Simulation summary

| crystal | space group | case | method | remark | result |
|---|---|---|---|---|---|
| o-ZrO2 (Pca2₁, polar) with 1.56% of O sites vacant and uncompensated | - | variable-cell relaxation to zero stress, Zr32O63 supercell | PBEsol | not checked against measurements | bulk modulus (Voigt–Reuss–Hill average) 204 GPa; polycrystalline shear modulus in the Hill approximation 102 GPa |
| AlMe2F adsorbed on α-cristobalite SiO2(101) with 4.9 single silanols per nm² | - | non-dissociative adsorption, θ = 0.61 nm⁻² | rev-vdW-DF2//r2SCAN+rVV10 | the same calculation in r2SCAN+rVV10 missed its lab check; counts from the monomer, though the vapour can be largely dimers | energy of adsorption, negative when adsorption is favorable -1.40 eV |
| neutral Ru atom interacting with a neutral Pd atom in vacuum | - | lowest potential curve found, separated-atom asymptote set to zero | scalar-relativistic r2SCAN | not checked against measurements | interaction energy at a separation of 1.4 Å 28.28 eV; interaction energy at a separation of 1.5 Å 16.77 eV; interaction energy at a separation of 1.6 Å 9.477 eV; interaction energy at a separation of 1.8 Å 1.826 eV; interaction energy at a separation of 2 Å -1.360 eV; interaction energy at a separation of 2.2 Å -2.303 eV |
| polar orthorhombic Pca2₁ HfO2 with Al on an Hf site paired with a vacant O site at the 180° domain wall on (010) | - | same sign of tetragonal distortion in both domains, no polar-layer offset, defect of charge +1 at fractional coordinates (0, 0, 0) and (-0.25, -0.25, -0.25) of the paraelectric parent, 3-coordinated oxygen site, wall area 53 Å² per defect | HSE06 on r2SCAN+rVV10 geometries | not checked against measurements; the defect partly reverses its neighbours; uncorrected for its images' field, which can attract the wall | magnitude of ΔE between the domains on either side of the wall 0.606 eV |
| monoclinic hafnium oxide | P21/c, monoclinic | tantalum interstitial defect (Ta_{i}), charge -2, spin 1/2, about C1 symmetry, nucleus: Hf with 7 O at 2.03 to 2.24 Å, 5.23 Å from the atom with the most spin | HSE06 | this charge is never the stable one | Voronoi spin population of the atom 0.014 electrons; PAW-sphere s spin population of the atom 0.001 electrons; p-projected spin magnetization within the atom's PAW sphere 0.001 electrons; d-orbital spin population in the atom's PAW sphere 0.013 electrons |
| amorphous In-Ga-Zn-O (In:Ga:Zn = 1:1:2) | - | O atom (bonded to 2 Ga and 2 Zn; 3.44 Å from the defect) at interstitial H (charge -1; as a hydroxyl; nearest metals Zn at 2.3 Å, Zn at 2.3 Å, Ga at 2.5 Å, Ga at 2.8 Å and In at 3.0 Å) | HSE06 on r2SCAN geometries | such values missed their lab check; a learned potential made the glass; metals trap two of the electrons, and in HSE06 such forms are almost never as stable as charge +1 | ¹⁷O quadrupole coupling C_Q (eQV_zz/h) 3.12 MHz |
| rutile-structured TiO2 | - | (101) film strained 50% of the way to the lattice of MoO2, space group P1, the ideal rutile cell's axes, single domain at 0 K and fixed strain | LDA | the same calculation in r2SCAN+rVV10 missed its lab check; its symmetry isn't settled; undoped rutile TiO2 comes out much too soft | average static dielectric constant 384; total (electronic + ionic) out-of-plane dielectric constant 354; static εr (E ∥ a) 234; total (electronic + ionic) dielectric constant along b 284; static relative permittivity along the c axis 630 |
| niobium disilicide | P6222, hexagonal | stoichiometric composition | r2SCAN + transition-state theory with r2SCAN vibrations | this method missed its lab check on diffusion in compounds; a lower path may exist | activation energy for net-transport (non-tracer) diffusion of Nb along the c axis at 300 °C 6.08 eV; log₁₀(Dc / cm² s⁻¹) for net Nb transport at 100 °C (non-tracer) -82.0; log₁₀(Dc / cm² s⁻¹) for net Nb transport at 300 °C (non-tracer) -53.3; log₁₀(Dc / cm² s⁻¹) for net Nb transport at 400 °C (non-tracer) -45.3; pre-exponential factor of the net-transport (non-tracer) diffusion coefficient of Nb along the c axis 2 cm²/s; activation volume ΔV* of the net-transport diffusion coefficient of Nb along c (not the tracer coefficient) 1.19 atomic volumes |
| clean InN(10-10) | - | neutral C atom on N's site, 1.61 nm² cell | r2SCAN+rVV10 | - | mean C–host bond length with C in the top atomic layer 2.14 Å; average C–host bond length for C in the second atomic layer 2.16 Å; mean C–host bond length d_avg at a site in the third atomic layer 2.20 Å; mean length of the C atom's bonds to the host (in the fourth atomic layer) 2.17 Å; mean bond length ⟨d(C–host)⟩ for C at a site in the 6th atomic layer 2.18 Å |
| indium gallium zinc oxide | R3m, rhombohedral | substitutional magnesium on the zinc site (Mg_{Zn}), modeled as ordered, uncharged defects at 1E20/cm³ | r2SCAN + T-matrix and Boltzmann transport | this method missed its lab check; the real, disordered material conducts heat much less well | average defect scattering rate of 0.5 THz phonons from mass contrast alone 0.0020 ns⁻¹; average defect scattering rate of 1 THz phonons from mass contrast alone 0.032 ns⁻¹; average defect scattering rate of 1.5 THz phonons from mass contrast alone 0.17 ns⁻¹; average defect scattering rate of 2 THz phonons from mass contrast alone 0.61 ns⁻¹; average defect scattering rate of 3 THz phonons from mass contrast alone 7.1 ns⁻¹; average defect scattering rate of 4 THz phonons from mass contrast alone 19 ns⁻¹ |
| the reaction CHC* → C2* + H* on Mo(110) | - | - | r2SCAN+rVV10//rev-vdW-DF2 | not checked against measurements | reaction energy at infinite separation of the adsorbed species -0.21 eV |
| rhodium (211) substrate carrying an adsorbed layer of atomic boron | - | A = 1.07 nm² | RPBE//rev-vdW-DF2 | the surface itself rearranges | ΔEf per adsorbate at 3.7 nm^-2 vs. BH3(g) and H2(g), mean -1.75 eV; ΔEf per adsorbate at 9.4 nm^-2 vs. BH3(g) and H2(g), mean -1.69 eV; ΔEf per adsorbate at 10.3 nm^-2 vs. BH3(g) and H2(g), mean -1.67 eV; ΔEf per adsorbate at 16.9 nm^-2 vs. BH3(g) and H2(g), mean -1.39 eV; ΔEf per adsorbate at 20.6 nm^-2 vs. BH3(g) and H2(g), mean -1.30 eV; ΔEf per adsorbate at 22.5 nm^-2 vs. BH3(g) and H2(g), mean -1.28 eV |
| the reaction SiH3* → SiH2* + H* on Ru(0001) | - | - | harmonic transition-state theory on r2SCAN+rVV10//rev-vdW-DF2 | the same calculation in rev-vdW-DF2 missed its lab check on barriers | log10 kb (s⁻¹ per site, unit coverages) at 300 °C 12.0 |
| I41/amd TiO2 (anatase) as a freestanding (101) slab 4 cation layers thick | - | bare surfaces | r2SCAN+rVV10 | the same calculation in HSE06 missed its lab check; the k-mesh can miss a band edge | IP (bulk VBM, average of both sides) 7.74 eV |
| neutral Kr atom interacting with a neutral Re atom in vacuum | - | lowest potential curve found, separated-atom asymptote set to zero | scalar-relativistic PBE0 | not checked against measurements; lacks spin-orbit coupling, which matters here | interaction energy at a separation of 1.1 Å 144.6 eV; interaction energy at a separation of 1.2 Å 94.28 eV; interaction energy at a separation of 1.3 Å 62.55 eV; interaction energy at a separation of 1.4 Å 41.74 eV; interaction energy at a separation of 1.5 Å 27.99 eV; interaction energy at a separation of 1.6 Å 18.94 eV |
| Si(nPr)Cl3 adsorbed on hydroxylated α-Al2O3(0001), with 15.3 bridging OH per nm² | - | non-dissociative adsorption, θ = 0.73 nm⁻² | HSE06-D3//r2SCAN+rVV10 | not checked against measurements | energy of adsorption, negative when adsorption is favorable -0.84 eV |
| gaseous In(EtCp)Me | - | name: (ethylcyclopentadienyl)(methyl)indium | ωB97X-D3(BJ) | - | zero point energy (ZPE) 4.754 eV |
| neutral As atom interacting with a neutral Se atom in vacuum | - | lowest electronic state found, unrestricted calculation | scalar-relativistic r2SCAN | - | ⟨S**2⟩ at r = 1.2 Å 0.76; ⟨S**2⟩ at r = 1.3 Å 0.76; ⟨S**2⟩ at r = 1.4 Å 0.76; ⟨S**2⟩ at r = 1.5 Å 0.76; ⟨S**2⟩ at r = 1.6 Å 0.76; ⟨S**2⟩ at r = 1.8 Å 0.76 |
| gas-phase dissociative electron attachment e⁻ + iPrCpH → C7H9 (SMILES C[CH]C1=CC=CC1) + CH3⁻ | - | parent molecule: 1-isopropylcyclopentadiene | CCSD(T)//ωB97X-D3(BJ) | not checked against measurements | thermochemical onset at 0 K 2.87 eV |
| cyclo[CH2CH2CH2CH2CHCH] adsorbed on Si/Ti-terminated C54-TiSi2(131) (axes a < b < c) | - | - | r2SCAN+rVV10//rev-vdW-DF2 | the same calculation in rev-vdW-DF2 missed its lab check | Ead (negative = bound) -1.28 eV; ΔEf [CH4(g)/H2(g) reference] 4.63 eV |
| substrate-free GeO2 film (tetragonal rutile, P42/mnm) with (110) orientation and 4 layers of cations | - | (2×1) surface cell of 36 Å², 1 NH3 adsorbed per side | one-shot HSE06 on r2SCAN+rVV10 orbitals and geometries | not checked against measurements | surface energy γ (mean of both faces, relative to the crystal and free NH3 at 0 K) 0.40 J m⁻²; total energy minus the energies of bulk rutile (P42/mnm) and isolated NH3 at 0 K 110.9 meV per cation; binding energy per adsorbed NH3 relative to the pristine film (negative for favorable binding) -1.408 eV |
| amorphous In-Ga-Zn oxide (In:Ga:Zn = 2:1:2) | - | In atom (bonded to 5 O; 2.83 Å from the defect) at an O vacancy holding two H (charge +2; as one H on metal and a hydroxyl; the missing O was bonded to 1 In, 1 Ga and 2 Zn; nearest metals Zn at 1.8 Å, Zn at 2.0 Å, Ga at 2.2 Å, In at 2.9 Å and Zn at 3.3 Å) | r2SCAN | not checked against measurements; a learned potential made the glass; without the cell's charged background, about 0.2 eV higher per unit of positive charge; with the core hole its sign may differ | initial-state contribution to the In 1s binding energy shift from the average over In atoms in the defect-free film 0.06 eV; initial-state contribution to the In 1s binding energy shift, referenced to the same atom with no defect present 0.00 eV |
| wurtzite AlN alloyed with Zn and Zr at 4.17% and 4.17% of the cation sites, respectively | - | zero pressure, one Al44Zn2Zr2N48 SQS | r2SCAN+rVV10 | this method missed its lab check | ε∞ perpendicular to c 4.42; optical dielectric constant along the c-axis 4.65 |
| gaseous ZnEt2(NH3)⁻ | - | doublet, in loosely held pieces, anion of: amminediethylzinc | ωB97X-D3(BJ) | more diffuse functions might bind the anion more; the ion is at best metastable | smallest Zn–C separation 2.029 Å; d(Zn–N) 3.188 Å |
| Ni substituting for Al at the Σ5 (310)[001] symmetric tilt grain boundary in CsCl-type RuAl | - | substituting for Al 0.9 Å from the boundary plane, one solute atom per 0.84 nm² | r2SCAN | not checked against measurements | ΔE_seg from a substitutional site in bulk RuAl (negative = attractive) -0.27 eV |
| polar orthorhombic (Pca21) ZrO2 with Ba on 3.12% of the cation sites and compensating vacancies on 1.56% of the O sites | - | on a (001) polar-phase template at +2% epitaxial strain, in its own energetically favored orientation, one Zr31BaO63 quasirandom configuration | LDA | not checked against measurements | relative energy (polar Pca2_1 film = 0) -14.3 meV per formula unit |
| amorphous In-Ga-Zn-O (In:Ga:Zn = 1:3:2) | - | O atom (neighbours Zn at 1.90 Å (which has 4 O), Ga at 1.91 Å (4 O), Ga at 1.93 Å (4 O); 1.77 Å from the defect) at an O vacancy (charge +1; the missing O was bonded to 2 Ga and 1 Zn; nearest metals Ga at 1.7 Å, Ga at 1.7 Å, Zn at 2.6 Å, Ga at 3.3 Å and Zn at 3.5 Å) | HSE06 on r2SCAN geometries | a learned potential made the glass; this form is never the stable one in HSE06 | integrated s spin density within the atom's PAW sphere 0.010 electrons; p-projected spin density integrated over the atomic PAW sphere 0.049 electrons |
| gaseous Ir(hfac)(C2H4)2 | - | name: bis(ethylene)(hexafluoroacetylacetonato)iridium | binary-encounter-Bethe (BEB) theory on Hartree-Fock orbitals with an ωB97M-V threshold | not checked against measurements; Hartree-Fock's electronic state may differ from DFT's | maximum total ionisation cross section by electron impact 30.6 Å²; electron impact energy at maximum σ_ion 94 eV |
| an extra Cu atom in amorphous SiO2 of low density | - | charge +1, Fermi level at mid-gap, mean over cells' lowest sites | DD-PBE0 on r2SCAN geometries | not checked against measurements; the glass is a bond-switching model | solution energy (atomic Cu reference) -2.15 eV |
| the aqueous oxidation of the Si-Si bond of Si(SiH3)F2-SiH3 (a cluster model of silicon) by HO2⁻ | - | 3 further explicit waters, etchant at 1 mol/L, multistep oxidation | PBE0-D3(BJ)/SMD//B3LYP-D4 | this method missed its lab check; the change with temperature is unreliable | log10 of the Eyring rate constant per bond (s⁻¹) at 80 °C and 1 M etchant 7.4 |
| dizirconium silicide | I4/mcm, tetragonal | carbon interstitial defect (C_{i}) | RPBE | not checked against measurements | relative formation energy of C (most stable site = 0) under extreme Zr-rich conditions, at which a native defect forms at no energy cost 1.35 eV; relative formation energy of C (most stable site = 0) under extreme Si-rich conditions, at which a native defect forms at no energy cost 0.00 eV; ΔEf relative to the most stable C site (midpoint chemical potentials) 0.00 eV |
| surface dissociation step CH3NCH2* + * → CH3NCH* + H* on Si/Ti-terminated Ti5Si3(0001) | - | - | harmonic transition-state theory on RPBE//rev-vdW-DF2 | its magnetic state may differ from rev-vdW-DF2's; the program warned about an electronic state | decadic logarithm of the forward rate coefficient in s⁻¹ at 200 °C 9.1; decadic logarithm of the forward rate coefficient in s⁻¹ at 300 °C 9.8; decadic logarithm of the forward rate coefficient in s⁻¹ at 400 °C 10.3; log10 kb (s⁻¹ per site, unit coverages) at 300 °C -3.3; common logarithm of the reaction probability per molecule striking the surface from the gas at 300 °C 0.0 |